DFT results

We ran HSE06 on the P_Ge–Oᵢ center in zinc-blende Si₀.₅Ge₀.₅ (ordered phase of the alloy, minimum-energy defect configuration at each q) (remark: not checked against measurements) and found that its ΔE_f (q = +1, E_F = E_VBM) at a hydrostatic volume change ΔV/V_0 = -1.5% is 57 meV, its ΔE_f (q = +1, E_F = E_VBM) at a hydrostatic volume change ΔV/V_0 = +1.5% is -55 meV, its ΔE_f at -2% biaxial strain in the (001) plane, lowest-energy defect orientation, q = +1, E_F = E_VBM is 181 meV, its ΔE_f at +2% biaxial strain in the (001) plane, lowest-energy defect orientation, q = +1, E_F = E_VBM is 62 meV, its E_form(ε = -1%) − E_form(ε = 0), uniaxial σ ∥ [110], q = +1, E_F = E_V, lowest-energy orientation is 49 meV and its E_form(ε = +1%) − E_form(ε = 0), uniaxial σ ∥ [110], q = +1, E_F = E_V, lowest-energy orientation is -31 meV.
When fluorine incorporated in place of oxygen in an amorphous oxide of In, Ga and Zn in the atomic ratio 5:1:6 (O site originally coordinated by two Zn at 2.02 and 2.03 Å and two In at 2.17 and 2.19 Å) is calculated with HSE06 (relaxed in HSE06) (remark: a learned potential made the glass; not checked against measurements; one site in one model), the (+/-) defect level below the bottom of the conduction band is -0.62 eV.
We ran r²SCAN on HSE06 geometries on C on Si's site next to a vacancy of Si in 4H-SiC (P63mc) (4H polytype, charge -2, spin 1, on the hexagonal site of Si and the quasi-cubic site of Si, about C1 symmetry, nucleus: C with 1 C at 1.57 Å and 2 Si at 1.89 Å, with the most spin) and found that its site spin magnetisation (Voronoi-cell integration) is 0.715 electrons.
We ran HSE06//r²SCAN+rVV10 on the removal of one surface atom as H2O(g) on HF-treated amorphous HfO₂ with 1.7 HF/nm² adsorbed on a surface that started with 6.7 OH/nm² (1.20 nm² surface cell) (remark: not checked against measurements; a rebuilt layer, which a real surface needn't reach; an upper bound; one patch of a glass that a learned potential made) and found that its E_rem, lowest value among the sites found, any ligands sourced from the surface is 1.40 eV.
When Ti(NH)F₃* → Ti(HF)NF₂* on N/Ti-terminated TiN(100) is calculated with rev-vdW-DF2 (remark: this method puts whole depositions too far uphill; a bond is so stretched that an adsorbate may be little more than its pieces), the energy change of the surface reaction, each species adsorbed on its own is 2.27 eV.
When Cu on Ga's site at the As core of the 30° Shockley partial in GaAs (F-43m) (Burgers vector 1/6⟨112⟩, line along ⟨110⟩, glide plane (111), core structure: glide set, with its core atoms paired along the line, one defect per 16.0 Å of line) is calculated with HSE06 on r²SCAN geometries (remark: not checked against measurements), the most stable charge state at the dislocation core with the Fermi level at mid-gap is -2 e, the ground-state charge of the defect in bulk material away from the dislocation, E_F at the middle of the band gap is -2 e, the charge transition level ε(0/-1) in the bulk, relative to the VBM is 0.12 eV and the charge transition level ε(-1/-2) in the bulk, relative to the VBM is 0.49 eV.
We ran r²SCAN on heavily doped InP (F-43m) with 3.7% substitution of In by Mg ([Mg] = 7.3×10²⁰ cm⁻³) (periodically arranged neutral impurities, cell dimensions from r2SCAN+rVV10 for the undoped crystal, no spin-orbit interaction) (remark: the same calculation in HSE06 missed its lab check) and found that its computed E_g(doped) − E_g(undoped), taken between host-like band edges is 0.047 eV.
When La-doped polar orthorhombic HfO₂ (Pca2₁) with La on 6.25% of cation sites and charge-compensating vacancies on 1.56% of O sites (stress-free cell, one SQS of composition Hf₃₀La₂O₆₃, uniform +P to -P reversal, polar ↔ spacer layers) is calculated with r²SCAN+rVV10 (remark: another path to the same state is lower), the volume per cation site at the transition state is 35.57 Å3 and the computed electronic band gap (at the transition state) is 4.12 eV.